Simulation summary

alpha-GaN, Co in an interstitial position, charge +1, spin 1, about C3v symmetry, nucleus: Co with 6 N at 2.13 to 2.41 Å and 6 Ga at 2.26 to 2.56 Å, part of the defect and with the most spin by PBEsol on HSE06 geometries (remark: not checked against measurements) => ⁵⁹Co NQCC -15.9 MHz
gaseous WCl5(OH2), name: aquapentachlorotungsten by binary-encounter-Bethe (BEB) theory on Hartree-Fock orbitals with an ωB97M-V threshold (remark: not checked against measurements; its ionization threshold is unsure; Hartree-Fock's electronic state may differ from DFT's) => total electron ionization cross section at 70 eV 21.0 Å², total electron ionization cross section at 100 eV 20.5 Å², total electron ionization cross section at 200 eV 16.2 Å², total electron ionization cross section at 500 eV 9.48 Å², total electron ionization cross section at 1000 eV 5.73 Å²
gas-phase reaction VOCl2⁻ → VCl2⁻ + O by ωB97M-V//ωB97X-D3(BJ) (remark: not checked against measurements; unsure, as CCSD(T) disagrees) => 0 K dissociation energy 6.90 eV
pseudomorphic In0.5Al0.5As on In0.5Ga0.5As(001), interface index 1 by HISS (remark: the alloy is an ordered stand-in; not checked against measurements) => conduction band offset (CBM of In0.5Al0.5As less that of In0.5Ga0.5As) 0.63 eV
amorphous SiO2 surface with an OH density of 4.1 nm⁻², reaction O-H* + Hf(NMe2)4 → O-Hf(NMe2)3* + HNMe2 (Hf(NMe2)4 = tetrakis(dimethylamido)hafnium) at a full inhibitor layer of (3-aminopropyl)triethoxysilane (bound by APTES + H* → SiC7H18NO2* + C2H6O; 1.4 per nm²), less one molecule per cell,, 1.45 nm² supercell, gas pressure 10 Pa by transition-state theory on r2SCAN+rVV10 (remark: not checked against measurements; from a constrained structure, not a true saddle; one patch of a glass that a learned potential made; the slab has a lower form; with estimated vibrations) => log10 of the backward rate constant (s⁻¹) at 250 °C 3.1, log10 of the reaction probability at 250 °C 0.0
gaseous AlMe2(iBu), name: isobutyldimethylaluminium by r2SCAN-D4//ωB97X-D3(BJ) (remark: not checked against measurements; the ion is at best metastable) => EA_ad 0.12 eV, vertical electron detachment energy of the anion 0.81 eV
SnF4(001) facet, reaction Sn* + F* + SiH4(g) → SnH* + SiH3F(g) at a top Sn atom (originally bonded to 6 F), periodic surface cell, 1.65 nm² in area by HSE06-D3(BJ)//r2SCAN+rVV10 (remark: not checked against measurements; a state may be metastable) => reaction energy of the ligand's uptake -1.06 eV
CoCl4(H2O)2⁻ (aq), octahedral, S = 0 by B3LYP-D4/C-PCM with 12 explicit outer waters (remark: a closed shell was kept, though an open one is lower) => av. Co–Cl bond distance 2.290 angstrom, average Co–O_w bond distance 1.966 angstrom, number of hydrogen bonds accepted from the solute by outer-shell water molecules 4, number of hydrogen bonds accepted from outer-sphere water molecules 7
charge-compensated Gd/Ga co-doped polar orthorhombic Hf0.5Zr0.5O2 (Pca2_1) with Gd on 3.12% and Ga on 3.12% of cation sites and vacancies on 1.56% of O sites, zero pressure, single Hf15Zr15GdGaO63 SQS realization, uniform (no nucleation or domain walls) switching through the tetragonal phase by DFT-PBEsol (remark: not checked against measurements) => energy barrier for polarization reversal 41.8 meV per formula unit, energy offset of the reversed-polarization state from the starting state, without dopant migration 19.7 meV per formula unit, ½ΔP on switching, c-axis component 48.3 μC/cm²
the reaction Ti(N(CH3)2)3(Cp)* → Ti(cyclo[CCHCHCHCH])(N(CH3)2)3* + H* on Si-terminated C49-TiSi2(021) (axes a < c < b) by harmonic transition-state theory on optB88-vdW//rev-vdW-DF2 (remark: the same calculation in rev-vdW-DF2 missed its lab check on barriers) => log10 of the rate constant of the forward reaction in s⁻¹ at 200 °C 4.2, log10 of the rate constant of the forward reaction in s⁻¹ at 300 °C 5.7, log10 of the rate constant of the forward reaction in s⁻¹ at 400 °C 6.7, 300 °C reverse rate constant per site at unit coverages, log10(k/s⁻¹) 3.0, log₁₀ of the surface reaction probability per collision from the gas phase at 300 °C -4.0
the product complex of the gas-phase protolysis Rh(CH2CHCH2)(CO)2 + HI → RhI(CO)2 + CH3CHCH2, singlet by ωB97M-V//ωB97X-D3(BJ) (remark: not checked against measurements) => relative enthalpy at 298 K (vs. separated reactants) -118.3 kJ/mol
low-density amorphous InGaZnO4 (5.53 g/cm³), In atom (neighbours O at 2.06, 2.06, 2.11, 2.13 and 2.23 Å; H at 2.11 Å; nearest metal Zn at 3.11 Å; 2.11 Å from the defect) at interstitial H (charge 0; as H on metal; nearest metals In at 2.1 Å, In at 2.7 Å, In at 2.8 Å, Zn at 3.0 Å and In at 3.4 Å) by DFT-r2SCAN (remark: a learned potential made the glass; this method's Ga and In couplings were 30 to 70% too small in two measured radicals; the isotropic part lacks core polarization; this form is never the stable one in HSE06) => ¹¹⁵In Fermi contact hyperfine coupling -259 MHz, smallest-magnitude principal value of the ¹¹⁵In hyperfine tensor -237 MHz, ¹¹⁵In hyperfine coupling tensor principal component (intermediate in magnitude) -268 MHz, largest-magnitude principal value of the ¹¹⁵In hyperfine tensor -271 MHz
gas-phase protolysis Rh(C2H4)2Cp + CH3OH → Rh(C2H4)2(CH3O) + CpH by ωB97X-D3(BJ) => length of the newly formed Rh–O bond in the first product 1.95 angstrom, Mayer bond order of the new Rh-O bond in the first product 0.64, charge on Rh in the first product from Hirshfeld population analysis 0.36 e, r_H–C (new bond in product 2) 1.11 angstrom, MBO of the newly formed H–C bond in product 2 0.92
cubic InP (F-43m), P vacancy, charge +2, spin 1/2, about C3v symmetry, nucleus: In with 3 P at 2.51 Å, with the most spin, mean of 3 alike by DD-PBE0 on HSE06 geometries (remark: this charge is never the stable one; the isotropic part lacks core polarization) => A_iso(¹¹⁵In) 112 MHz, ¹¹⁵In dipolar hyperfine coupling T (A∥ = A_iso + 2T) 41.4 MHz
all-amorphous HfO2-on-InGaZn4O7 stack, model's only O atom bonded to two Hf and one Ga in the amorphous HfO2 in a stack by PBEsol on HSE06 geometries (remark: atoms' shifts narrowly missed their lab check; one small model of the interface; includes this model's interface dipole) => O 1s initial-state CLS with respect to the average line position in the a-InGaZn4O7 interior -0.58 eV
the reaction Mo(Cp)* → Mo* + (Cp)* on Mo(111) by r2SCAN+rVV10//rev-vdW-DF2 (remark: this method puts whole depositions too far uphill) => ΔE of reaction with adsorbates at infinite separation 0.59 eV